Simulation summary

We ran r²SCAN on Zn5Se3STe in Cm (biaxially strained by -1% in the (001) plane) and found that its ε_s is 9.6.

We ran GGA-PBEsol on NaInTiF6 in P312 and found that its ε_s is 14.1.

When CdZn3SeTe3 in R3m (at 2 GPa) is calculated with r²SCAN, the ε_s is 10.0.

We ran r2SCAN+D4 on AgAlSiS4 in I-4 (+1% biaxial strain in the (001) plane) and found that its ε_s is 7.4.

We ran GGA-PBEsol on MgIn2ZrN4 in I-42m and found that its ε_s is 11.9.

We ran GGA-PBEsol on LiYAuIn in F-43m (on the lattice of LiYAuAl) (remark: doubtful) and found that its ε_s is 24.0.

When Ba2HFI2 in P-4m2 (-0.8% [110] uniaxial strain) is calculated with GGA-PBEsol, the ε_s is 9.6.

When La2HfZrO7 in Cm is calculated with r²SCAN, the ε_s is 11.5.

When CsMg4PAs2 in P4/mmm is calculated with GGA-PBEsol (remark: doubtful), the ε_s is 14.1.

When Mg4ZnCdS6 in C2/m (at 20 GPa) is calculated with GGA-PBEsol, the ε_s is 12.7.

We ran GGA-PBEsol on In2TaNbO8 in P2 and found that its ε_s is 19.5.

We ran r²SCAN on Na3Ag2AuF6 in C2/m ((001) biaxial strain, ε_∥ = +1.6%, ε_⊥ = 0) and found that its ε_s is 5.4.

Measurements on Ti0.5Si0.5O2 (alloy) find a static permittivity of 23 (sol-gel film calcined at 600 C, 0.5 kHz to 13 MHz, approximate). We ran GGA-PBEsol on TiSiO4 in Cmmm (remark: doubtful) and found that its ε_s is 127.2.

When LiCdInSe3 in Cm is calculated with r²SCAN, the ε_s is 9.1.

When K3VO8 in I-42m is calculated with r2SCAN+D3(BJ), the ε_s is 8.7.

We ran r²SCAN on K3Sc3SeS2Te3 in Cm and found that its ε_s is 14.5.

We ran GGA-PBEsol on CuBSSe in I212121 and found that its ε_s is 10.4.

Experimentally, unstrained BaO2 (I4/mmm) has a static permittivity of 10.7 (298 K, at 2 MHz). When tetragonal BaO2 in I4/mmm (-0.75% uniaxial strain along [001]) is calculated with r²SCAN, the ε_s is 13.9.

When Ca2ZrSnN4 in P2/m (at 4 GPa) is calculated with GGA-PBEsol (remark: doubtful), the ε_s is 54.3.

When Sr4ZrPb3O12 in P-1 ((010) biaxial strain, ε_∥ = +1.6%, ε_⊥ = 0) is calculated with GGA-PBEsol (remark: doubtful), the ε_s is 31.3.

We ran r²SCAN on YAgTeSe in Cmm2 (remark: doubtful) and found that its ε_s is 18.5.

We ran r²SCAN on Cs2NaInH6 in Fm-3m (at 1.5 GPa) and found that its ε_s is 8.9.

We ran r²SCAN on In2LuAlSe4S2 in P1 and found that its ε_s is 20.3.

When Ba2MgS2I2 in I4/mmm is calculated with r²SCAN, the ε_s is 11.8.